Calculated properties

Co segregated at the Σ9 (221)[1-10] symmetric tilt grain boundary in fcc Cu, substituting for Cu 3.4 Å from the boundary plane, one solute atom per 0.77 nm² by r²SCAN (remark: this method missed its lab check) => dopant or impurity segregation energy, bulk Cu substitutional site as zero (negative if trapped) 0.01 eV